Computed values

clean Ru(0001), one impact of a neutral 5 eV H atom, incident along the normal, on a line that passes 0.77 Å from Ru at the top and 1.30 Å from Ru 2.0 Å below the top, slab at 0 K, depths below the host's highest atom, negative above it / r²SCAN molecular dynamics (remark: one trajectory, not a mean; leaves out the loss to the electrons, which may be larger) / kinetic energy of the target slab 0.3 fs into the simulation: 0.00 eV / kinetic energy of the target slab 2.1 fs into the simulation: 0.00 eV / kinetic energy of the target slab 3.8 fs into the simulation: 0.00 eV / kinetic energy of the target slab 6 fs into the simulation: 0.01 eV / kinetic energy of the target slab 8.1 fs into the simulation: 0.10 eV / kinetic energy of the target slab 9.8 fs into the simulation: 0.11 eV
rearranged form of amorphous Si3N4 with F and NH, one impact of a neutral 25 eV H atom, incident along the normal, on a line that passes 1.77 Å from H 0.7 Å above the top and 1.30 Å from N at the top, slab at 0 K, depths below the host's highest atom, negative above it / r²SCAN molecular dynamics (remark: the total energy wasn't well conserved; one trajectory, not a mean; a learned potential made the glass) / kinetic energy of the target slab 0.1 fs into the simulation: 0.00 eV / kinetic energy of the target slab 1 fs into the simulation: 0.00 eV / kinetic energy of the target slab 2 fs into the simulation: 0.00 eV / kinetic energy of the target slab 2.9 fs into the simulation: 0.00 eV / kinetic energy of the target slab 3.8 fs into the simulation: 0.00 eV / kinetic energy of the target slab 4.8 fs into the simulation: 0.02 eV
bare Mo(110), one impact of a neutral 25 eV H atom, incident along the normal, on a line that passes 0.87 Å from Mo at the top and 0.84 Å from Mo 2.1 Å below the top, slab at 0 K, depths below the host's highest atom, negative above it / r²SCAN molecular dynamics (remark: one trajectory, not a mean; leaves out the loss to the electrons, which may be larger) / kinetic energy of the target slab 0.1 fs into the simulation: 0.00 eV / kinetic energy of the target slab 1 fs into the simulation: 0.00 eV / kinetic energy of the target slab 1.9 fs into the simulation: 0.00 eV / kinetic energy of the target slab 2.8 fs into the simulation: 0.00 eV / kinetic energy of the target slab 3.8 fs into the simulation: 0.07 eV / kinetic energy of the target slab 4.7 fs into the simulation: 0.14 eV
amorphous SiO2 with 1.4 free OH per nm², one impact of a neutral 50 eV Ar atom, incident at 75° from the normal, on a line that passes 1.09 Å from O 0.7 Å below the top and 0.87 Å from Si 1.7 Å below the top, slab at 0 K, depths below the host's highest atom, negative above it / r²SCAN molecular dynamics (remark: the total energy wasn't well conserved; one trajectory, not a mean; a learned potential made the glass) / kinetic energy of the target slab 0.8 fs into the simulation: 0.00 eV / kinetic energy of the target slab 5 fs into the simulation: 0.00 eV / kinetic energy of the target slab 9.2 fs into the simulation: 0.00 eV / kinetic energy of the target slab 13.4 fs into the simulation: 0.01 eV / kinetic energy of the target slab 17.6 fs into the simulation: 0.01 eV / kinetic energy of the target slab 21.7 fs into the simulation: 0.01 eV
Si₀.₅Ge₀.₅(100)-p(2×2) (clean, buckled dimers), one impact of a neutral 50 eV Ar atom, incident along the normal, on a line that passes 0.68 Å from Ge 4.4 Å below the top and 1.25 Å from Si 5.8 Å below the top, slab at 0 K, depths below the host's highest atom, negative above it / r²SCAN molecular dynamics (remark: one trajectory, not a mean) / kinetic energy of the target slab 0.8 fs into the simulation: 0.00 eV / kinetic energy of the target slab 5 fs into the simulation: 0.00 eV / kinetic energy of the target slab 9.2 fs into the simulation: 0.00 eV / kinetic energy of the target slab 13.4 fs into the simulation: 0.01 eV / kinetic energy of the target slab 17.7 fs into the simulation: 0.04 eV / kinetic energy of the target slab 22 fs into the simulation: 0.18 eV
Si(100)-(2×1), with one Br on each dimer atom, one impact of a neutral 35 eV Ar atom, incident along the normal, aimed at a point 0.1 Å from the highest atom, which is Br, on a line that passes 0.10 Å from Br 2.1 Å above the top and 0.70 Å from Si at the top, slab at 0 K, depths below the host's highest atom, negative above it / r²SCAN molecular dynamics (remark: one trajectory, not a mean) / kinetic energy of the target slab 39 fs into the simulation: 24.34 eV / kinetic energy of the target slab 51.3 fs into the simulation: 23.75 eV / kinetic energy of the target slab 93.2 fs into the simulation: 14.95 eV / kinetic energy of the target slab 680.1 fs into the simulation: 7.88 eV
hydroxylated monoclinic HfO2(-111), with 2.3 terminal OH and 2.3 bridging OH per nm², after 4.6 exchanges per nm² of OH for F, one impact of a neutral 25 eV Ar atom, incident along the normal, aimed at a point 0.1 Å from the highest Hf atom, on a line that passes 1.88 Å from F 0.6 Å above the top and 0.10 Å from Hf 0.4 Å below the top, slab at 0 K, depths below the host's highest atom, negative above it / r²SCAN molecular dynamics (remark: the total energy wasn't well conserved; one trajectory, not a mean) / kinetic energy of the target slab 1.2 fs into the simulation: 0.00 eV / kinetic energy of the target slab 7.1 fs into the simulation: 0.00 eV / kinetic energy of the target slab 13 fs into the simulation: 0.00 eV / kinetic energy of the target slab 18.9 fs into the simulation: 0.01 eV / kinetic energy of the target slab 24.9 fs into the simulation: 0.22 eV / kinetic energy of the target slab 30 fs into the simulation: 3.25 eV
clean (100) surface of TiN, one impact of a neutral 50 eV Ar atom, incident along the normal, on a line that passes 1.08 Å from N at the top and 1.12 Å from Ti 0.2 Å below the top, slab at 0 K, depths below the host's highest atom, negative above it / r²SCAN molecular dynamics (remark: one trajectory, not a mean) / kinetic energy of the target slab 361.9 fs into the simulation: 9.66 eV
Cl/Cu(111) with 9.1 Cl per nm² added to the bare surface, one impact of a neutral 15 eV Ar atom, incident along the normal, aimed at a point 0.1 Å from the highest atom, which is Cl, on a line that passes 0.11 Å from Cl 1.6 Å above the top and 1.10 Å from Cu 0.4 Å below the top, slab at 0 K, depths below the host's highest atom, negative above it / r²SCAN molecular dynamics (remark: one trajectory, not a mean) / kinetic energy of the target slab 1.3 fs into the simulation: 0.00 eV / kinetic energy of the target slab 8.9 fs into the simulation: 0.00 eV / kinetic energy of the target slab 16.7 fs into the simulation: 0.02 eV / kinetic energy of the target slab 25.1 fs into the simulation: 0.91 eV / kinetic energy of the target slab 29.5 fs into the simulation: 2.96 eV / kinetic energy of the target slab 58.3 fs into the simulation: 8.72 eV
monolayer MoS₂, one impact of a neutral 50 eV Ar atom, incident at 75° from the normal, on a line that passes 1.18 Å from S at the top and 0.63 Å from S at the top, slab at 0 K, depths below the host's highest atom, negative above it / r²SCAN molecular dynamics (remark: one trajectory, not a mean) / kinetic energy of the target slab 122 fs into the simulation: 1.91 eV / kinetic energy of the target slab 165.6 fs into the simulation: 3.40 eV / kinetic energy of the target slab 205.8 fs into the simulation: 2.03 eV
monolayer WS₂, one impact of a neutral 25 eV Ar atom, incident along the normal, on a line that passes 0.49 Å from S at the top and 1.42 Å from W 1.6 Å below the top, slab at 0 K, depths below the host's highest atom, negative above it / r²SCAN molecular dynamics (remark: one trajectory, not a mean) / kinetic energy of the target slab 1.2 fs into the simulation: 0.00 eV / kinetic energy of the target slab 7.1 fs into the simulation: 0.00 eV / kinetic energy of the target slab 13.1 fs into the simulation: 0.02 eV / kinetic energy of the target slab 19.4 fs into the simulation: 0.56 eV / kinetic energy of the target slab 25.6 fs into the simulation: 4.74 eV / kinetic energy of the target slab 29.6 fs into the simulation: 8.54 eV